Task: estimate the r²SCAN result for Sn<sub>Hf</sub> in m-HfO<sub>2</sub> (net spin 0 μB at charge 0 and 1 μB at charge -1) (remark: one charge is never the lowest (negative U); the host also self-traps holes; such values missed their lab check).
Answer: 0 K emission peak width (FWHM) for capture of a VBM hole by the -1 charge state 0.61 eV

Task: estimate the LAK on r2SCAN geometries result for an O atom (neighbours Ga at 1.83 Å (which has 4 O), In at 2.09 Å (4 O), Ga at 2.11 Å (5 O); 2.02 Å from the defect) at an O vacancy (charge +1; the missing O was bonded to 1 In and 2 Ga; nearest metals In at 1.9 Å, Ga at 1.9 Å, Ga at 2.3 Å, Ga at 3.1 Å and Ga at 3.7 Å) in amorphous In-Ga oxide (In:Ga = 1:2) (remark: a learned potential made the glass; this form is never the stable one in HSE06).
Answer: s-orbital spin population in the atom's PAW sphere 0.007 electrons and p-projected spin density integrated over the atomic PAW sphere 0.063 electrons

Q: What does LDA on PBEsol geometries give for randomly distributed O interstitials in Ta (Im-3m) (6.0 per 100 lattice sites)?
A: The electronic density of states at the Fermi energy, N(E<sub>F</sub>) is 1.0 states/(eV atom).

Q: What does HSE06 + Boltzmann transport with a constant relaxation time give for Ta4N5 (I4/m) (r2SCAN structure) (remark: the same calculation in r2SCAN missed its lab check on Hall coefficients for a constant mean free path; so anisotropic that a polycrystal's value can lie far from the mean)?
A: The ordinary R<sub>H</sub> at 295 K (H ∥ a, low-field limit, negative if electron-like) is -1.27 ×10⁻¹⁰ m³/C, the ordinary part of the weak-field Hall coefficient at 295 K for H//c (R<sub>H</sub> < 0 if electron-like) is -9.81 ×10⁻¹⁰ m³/C and the orientationally averaged weak-field ordinary Hall coefficient at 295 K is -4.12 ×10⁻¹⁰ m³/C.

Q: What does r²SCAN give for an unsupported (110) film with a thickness of 2.33 nm, made of AlIr (Pm-3m) (11 atomic layers) (remark: this method missed its lab check on elements' work functions)?
A: The electron work function is 5.11 eV.

Task: estimate the r2SCAN+rVV10 result for an individual Mo ad-atom on Mo(110) whose topmost layer has one in four atoms replaced by Ir (remark: not checked against measurements; the added element's arrangement is assumed).
Answer: lowest-barrier direction's hop activation energy 1.102 eV and energy barrier for the exchange mechanism with a surface atom 1.787 eV

Q: What does r2SCAN+rVV10 give for one H2 molecule in amorphous SiO2 (at one cell's bottleneck, in a ring of 7 Si and 7 O atoms, centred 2.27 Å from the nearest atom of the undisturbed glass, closest contact H to O 2.11 Å, at the transition state) (remark: a learned potential made the glass)?
A: The highest harmonic frequency of the guest (host atoms fixed) is 4480 cm^-1, the 2nd highest harmonic frequency from the guest-only partial Hessian is 640 cm^-1, the ω<sub>harm</sub> of the guest (3rd highest mode, fixed host) is 500 cm^-1, the harmonic vibrational frequency of the guest's 4th highest mode with the glass atoms frozen is 300 cm^-1 and the harmonic vibrational frequency of the guest's 5th highest mode with the glass atoms frozen is 200 cm^-1.

Q: What does DD-PBE0 give for interstitial H in amorphous In-Ga-Zn oxide (In:Ga:Zn = 2:1:3) (Fermi level at the conduction band minimum, against ½H2) (remark: a learned potential made the glass; not checked against measurements)?
A: The standard deviation among samples of the formation energy at the energetically most favorable site, charge +1 is 0.16 eV and the standard deviation among samples of the energy of formation at the energetically most favourable site for charge -1, considering only hydridic H at charge -1 is 0.14 eV.

Q: What does r2SCAN with semicore states give for an In atom (bonded to 6 O at 2.12 to 2.25 Å) in amorphous In-Ga-Zn-O (In:Ga:Zn = 3:1:2) (defect-free, quenched sample 5) (remark: such values missed their lab check, which had only other elements; a learned potential made the glass)?
A: The ¹¹⁵In C_Q is -184 MHz.

Task: estimate the LAK on r2SCAN geometries result for an O atom (bonded to 3 In; 3.24 Å from the defect) at an O vacancy (charge 0; the missing O was bonded to 1 In, 1 Ga and 2 Zn; nearest metals Ga at 1.7 Å, In at 1.8 Å, Zn at 2.5 Å, Zn at 2.6 Å and Ga at 3.4 Å) in amorphous InGaZnO4 (cooled at 270 K/ps) (remark: such values missed their lab check; a learned potential made the glass).
Answer: ¹⁷O quadrupolar coupling constant C_Q 2.88 MHz

Q: What does HSE06 on r2SCAN geometries give for 4H-SiC (P63mc) with Te on 2.78% of the C sites (1.3×10²¹ cm⁻³) (periodic array of neutral dopants, site beside 4 Si (hexagonal), at the undoped r2SCAN lattice, site symmetry m, no spin-orbit coupling) (remark: not checked against measurements; another form is close in energy, and other methods may prefer it; one dopant per cell can't show mixed charge states)?
A: The host-band free-carrier density normalised to the dopant density is 0.00.

Q: What does RPBE//rev-vdW-DF2 give for Ti(CH3CH(CH3)O)3(CH3C(CH3)O) adsorbed on Al-terminated γ-TiAl(110) (remark: the same calculation in rev-vdW-DF2 missed its lab check)?
A: The formation energy w.r.t. Ti(s) + CH<sub>4</sub>(g) + H<sub>2</sub>O(g) + H<sub>2</sub>(g) is 7.11 eV.

Q: What does PBEsol + Landauer transport give for the Al-rich antiphase boundary on (1 1 1) with displacement vector 1/2[1 -1 1] in CsCl-type RuAl (remark: the same calculation in r2SCAN missed its lab check on pure metals' clean boundaries)?
A: The RA product is 1.25 fΩ m², the mean reflection coefficient for electrons is 63.2 % and the area-normalised Landauer conductance, G/A is 0.5070 ×10¹⁵ S/m².

Q: What does r2SCAN+rVV10 give for Pca2₁ ZrO<sub>2</sub> with 6.25% Ce on the cation sites ((001) film at 0% biaxial strain, one quasi-random Zr30Ce2O64 cell)?
A: The calculated density is 6.100 g/cm^3 and the ω<sub>eff</sub> of the polar phonons is 297 cm^-1.

Q: What does PBEsol give for the band of the symmetric C-H stretch of CH3 bonded to C (one mode per cell) at the reacting site after the step EtSH → SEt* + H* (EtSH dissociates at a bond to H) on clean Cu(111) surface (0.9 nm² cell) (remark: the product may have lower forms)?
A: The average bond length for the stretching mode is 1.106 Å.

Task: estimate the r2SCAN (VASP) result for As on Si's site at the intrinsic stacking fault on (111) in Si (Fd-3m) (charge 0, with its carrier, as in a heavily doped crystal).
Answer: Bader charge of As at the site nearest the fault plane -1.1 e, closest arsenic–silicon contact at the position nearest the plane of the fault 2.428 Å, distance of the As atom from its nominal position when occupying the site nearest the fault plane 0.00 Å, Q<sub>Bader</sub>(As), far from the fault -1.1 e, shortest As–Si bond length far from the fault 2.426 Å and off-center displacement of As far from the fault 0.00 Å

Q: What does r2SCAN with HSE06 band edges give for Cu<sub>Si</sub> in 3C-SiC (F-43m) (remark: less sure for a partly filled d or f shell; a charge may not be stable; this method missed its lab check)?
A: The charge-state transition level (2−/1−) referenced to the VBM is 2.20 eV and the charge-state transition level (2−/1−) under the CBM is 0.03 eV.

Q: What does r2SCAN-D4/SMD//B3LYP-D4 give for the aqueous cleavage of the Si-Si bond of SiH2-Si on an edge of a ten-atom cage cut from silicon and capped with H, as on a (100) face (a cluster model of silicon) by HF2⁻ (3 further explicit waters, etchant at 1 mol/L, associative path) (remark: this method missed its lab check; the change with temperature is unreliable; rough, as its top isn't a saddle; B3LYP-D4 and ωB97M-V disagree, so the saddle may be misplaced)?
A: The log10(k<sub>Eyring</sub>/s⁻¹) per bond at 80 °C with 1 mol/L etchant is -3.0.

Q: What does binary-encounter-Bethe (BEB) theory on Hartree-Fock orbitals with an ωB97M-V threshold give for gaseous GeF2(OH)2 (name: difluorodihydroxygermane) (remark: not checked against measurements)?
A: The Maxwellian electron-impact ionization rate coefficient at T<sub>e</sub> = 2 eV is 2.1e-17 m³/s, the Maxwellian electron-impact ionization rate coefficient at T<sub>e</sub> = 3 eV is 3.4e-16 m³/s, the Maxwellian electron-impact ionization rate coefficient at T<sub>e</sub> = 5 eV is 3.8e-15 m³/s and the Maxwellian electron-impact ionization rate coefficient at T<sub>e</sub> = 10 eV is 3.1e-14 m³/s.

Task: estimate the r2SCAN + T-matrix and Boltzmann transport result for As<sub>i</sub> in diamond (C) (charge +1, 2 unpaired electrons, no free-carrier scattering, 1e20 defects/cm³, 300 K, relaxation-time approximation) (remark: this method missed its lab check on dopants that give free carriers; leaves out scattering by the defect's spin or reorientation).
Answer: phonon frequency at 50% thermal conductivity accumulation 8.1 THz and phonon MFP at 50% thermal conductivity accumulation 130 nm

Q: What does HSE06 give for an interstitial H atom near the interface of Al<sub>0.25</sub>Ga<sub>0.75</sub>N strained in-plane to GaN(0001) (2.5 Å into the Al0.25Ga0.75N from interface 1, the Ga face, (0001), of GaN against Al0.25Ga0.75N, bonded to 1 Ga + 1 N at charge +1, bonded to 1 Al + 2 Ga at charge -1) (remark: one site in one model; its depth differs with its charge; this method missed its lab check; includes rebonding)?
A: The total mass-weighted displacement, +1/-1 is 7.5 amu^½ Å.

Task: estimate the ωB97M-V//ωB97X-D3(BJ) result for the gas-phase dissociation Ir(Me-amd)(C2H4)⁻ → Ir(Me-amd)⁻ (rearranged) + C2H4 (Me-amd: N,N'-dimethylacetamidinato) (remark: not checked against measurements; includes a large, rough spin-orbit shift).
Answer: 0 K dissociation energy 2.70 eV

Task: estimate the B2GP-PLYP-D3(BJ)//ωB97X-D3(BJ) result for the gas-phase dissociation InMe2(NSi2H6) → InMe2 + NSi2H6 (remark: not checked against measurements).
Answer: BDE at 0 K 3.82 eV

Q: What does rev-vdW-DF2 give for the reaction Rh(acac)* → Rh* + acac* on Rh(211) (acac: acetylacetonate)?
A: The Rh-O bond length in the transition state (breaking bond) is 2.38 Å, the TS imaginary mode frequency with a frozen slab (absolute value) is 75 cm^-1, the q<sub>ads</sub>(TS), net Bader charge is -0.50 e and the change in forward activation energy on including zero-point energy is -0.06 eV.

Q: What does LDA give for wurtzite AlN with Y on 8.33% of the cation sites ((0001) film at +3% biaxial strain, one quasi-random Al44Y4N48 cell) (remark: the same calculation in r2SCAN+rVV10 missed its lab check)?
A: The ε<sub>∞</sub> perpendicular to c is 4.84 and the ε<sub>∞</sub> parallel to c is 5.01.

Task: estimate the RPBE//rev-vdW-DF2 result for Mo((CH3)3CNH2)((CH3)3CN)(NH) adsorbed on Mo/N-terminated β-Mo2N(001) (remark: the same calculation in rev-vdW-DF2 missed its lab check).
Answer: formation energy w.r.t. Mo(s) + CH<sub>4</sub>(g) + NH<sub>3</sub>(g) + H<sub>2</sub>(g) 6.92 eV

Task: estimate the transition-state theory on r2SCAN+rVV10 result for the reaction HfCp(NMe2)3 → C11H22HfN3* + H* (by C-H scission; HfCp(NMe2)3 = (cyclopentadienyl)tris(dimethylamido)hafnium) at a full inhibitor layer of C6H6 (bound by C6H6 → C6H6*; 2.5 per nm²) on clean Ru(0001) surface (1.57 nm² cell, gas at 10 Pa) (remark: not checked against measurements; includes a rearrangement of the surface; the inhibitors move aside, over an unknown barrier; with estimated vibrations).
Answer: decadic logarithm of the reverse reaction rate constant, k in s⁻¹, at 250 °C 4.5

Task: estimate the LAK on r2SCAN geometries result for 4H-SiC (P63mc) doped with 3.8×10²⁰ cm⁻³ Te (0.781% of the Si sublattice) (periodic array of neutral dopants, site beside 4 C (hexagonal), at the undoped r2SCAN lattice, site symmetry 3m, no spin-orbit coupling) (remark: not checked against measurements; another form is close in energy, and other methods may prefer it).
Answer: doping-induced energy shift of the bottom level of the split CB edge manifold -0.023 eV, CB-edge spectral weight in the lowest split level 66 %, dopant-induced shift of the second-lowest CBM sublevel 0.037 eV and spectral weight carried by the second-lowest level arising from the conduction-band-edge splitting 25 %

Q: What does scalar-relativistic MP2 give for a neutral K atom interacting with a neutral Ag atom in vacuum (lowest electronic state found, relative to the separate atoms) (remark: not checked against measurements)?
A: The energy relative to the separated atoms at R = 0.7 Å is 543.8 eV, the energy relative to the separated atoms at R = 0.8 Å is 320.5 eV, the energy relative to the separated atoms at R = 0.9 Å is 196.1 eV, the energy relative to the separated atoms at R = 1 Å is 124.7 eV, the energy relative to the separated atoms at R = 1.1 Å is 81.53 eV and the energy relative to the separated atoms at R = 1.2 Å is 53.98 eV.

Task: estimate the PBE0-D3(BJ) result for gaseous Pd(acac)2 (acac: acetylacetonato).
Answer: total dipole moment 0.00 D, HOMO level -6.23 eV, calculated ΔE<sub>HOMO</sub>-LUMO 5.05 eV, ZPVE 596.9 kJ mol⁻¹, S°_298 541 J/(mol K) and calculated harmonic wavenumber of the strongest IR absorption band 1638 cm^-1

Task: estimate the r2SCAN on r2SCAN+rVV10 geometries result for a surface Al atom (bonded to 8 Ni and 5 Al, and to N of the adsorbate; 2.0 Å below the adsorbate-free surface's top heavy atom) beside reacted NF3 (split into N (on Al and Ni) and 3 × F (on Al)) on bare (110) face of NiAl (coverage 1.08 per nm²) (remark: other products may be lower).
Answer: ground-state Bader charge of Al 1.92 e and final-state Bader charge of Al, including the core-hole charge 0.51 e

Q: What does optB88-vdW//rev-vdW-DF2 give for the elementary step SiF<sub>3</sub>CH<sub>3</sub>* → SiF<sub>2</sub>CH<sub>3</sub>* + F* on the Ru/Si-terminated (110) surface of RuSi in the CsCl structure type (remark: the same calculation in rev-vdW-DF2 missed its lab check)?
A: The activation energy (E<sub>a</sub>) relative to the adsorbed reactant state is 1.14 eV and the transition-state energy relative to the gas-phase reactant is 0.78 eV.